Simulation summary

- CNNbTa [P6₃mc], +1.6% biaxial strain in the (0001) plane: LAK electronic density of states near the Fermi level (within about 0.2 eV) 0.272 states/eV per atom
- Ca3Mn2O7 [Cmcm], -2.4% biaxial strain in the (001) plane: GGA-PBEsol (remark: doubtful) strain energy 14.66 meV atom⁻¹
- O₃PbV [P4mm], spins alternating (110) planes: HSE maximum local spin moment 0.999 μ_B
- InGa2AsSb2 [P3m1], +1.5% shear strain between [0001] and [1-100]: GGA-PBEsol mean NN distance 2.616 Å, shortest bond length from As to its first coordination sphere 2.582 Å, maximum first-shell As–neighbour separation r_max 2.624 Å